First-principles data

Formula & Space group & System & Functional & Remark & Surface energy [J/m²] \\
\hline
Ca$_3$Au$_4$Ge$_2$ & C2/m & (110) slab, 8.2 Å thick film & WC & doubtful: it includes the strain energy of another functional's geometry & 1.01 \\
YNiGe2 & Cmcm & (100) surface, 4.0 Å film & DFT-r2SCAN & - & 1.28 \\
HfCoSi & Pnma & (001) slab, 14.0 Å thick film & DFT (LDA) & doubtful: it includes the strain energy of another functional's geometry & 3.01 \\
Au$_3$Ag & P6$_3$/mmc & (0001) slab, 7.2 Å thick film & SevenNet-l3i5 (machine-learned potential) & - & 0.66 \\
La$_5$CS$_4$ & I4/m & (110) slab, 6.4 Å thick film & DFT-r2SCAN & - & 0.87 \\
ZrGa2 & Cmmm & (010) surface, 12.8 Å film & PET-OMat-S (machine-learned potential) & - & 1.18 \\
Cs$_2$NbCl$_4$I$_2$ & I4/mmm & (100) slab, 11.6 Å thick film & r2SCAN+SOC & doubtful: it includes the strain energy of another functional's geometry & 0.10 \\
calcium nitride & C2/m & (100) slab, 12.1 Å thick film & DFT (LDA) & doubtful: it includes the strain energy of another functional's geometry & 1.01 \\
Ta$_2$WMo & P4/mmm & (110) slab, 9.1 Å thick film & PET-MAD-S 1.6 (machine-learned potential) & - & 2.96 \\
MnFe2Ga & Fm-3m & (110) surface, 6.0 Å film & DFT-PBEsol & not the ground state & 2.71 \\
magnesium orthosilicate & Fddd & (010) slab, 7.0 Å thick film & DFT-PBEsol & - & 0.99 \\
delta-titanium hydride & Fm$\bar{3}$m & (111) slab, 10.1 Å thick film & MACE-MPA-0 (machine-learned potential) & - & 1.42 \\
KNaC$_2$ & Pnma & (010) slab, 10.9 Å thick film & DFT-r2SCAN & - & 0.47 \\
Y$_2$Al & Pnma & (010) slab, 10.1 Å thick film & PET-OMat-S (machine-learned potential) & - & 1.01 \\
InAsF$_6$ & R$\bar{3}$ & (11$\bar{2}$0) slab, 3.8 Å thick film & r2SCAN+SOC & doubtful: it includes the strain energy of another functional's geometry & 0.11 \\
Ga$_3$BNAs$_3$ & Cm & (010) slab, 3.7 Å thick film & PET-OMat-S (machine-learned potential) & - & 0.14 \\